First-principles data

We ran r2SCAN+rVV10 on the Si$_2$H$_6$/monoclinic HfO$_2$(001) adsorption system, bare surface (coverage 0.95 per nm², intact) (remark: the surface is metastable, as it has a lower form; at best metastable, as a reacted form is lower in r2SCAN+rVV10; a bond of the surface opens) and found that its vacuum level shift on adsorption is -0.30 eV.

We ran r2SCAN+rVV10 on NH2 adsorbed on Si(111), with one F on each top Si atom (coverage 0.87 per nm², intact) (remark: an idealized termination) and found that its vacuum level shift on adsorption is -0.62 eV and its magnitude of the adsorbate's Hirshfeld spin moment is 0.14 μB.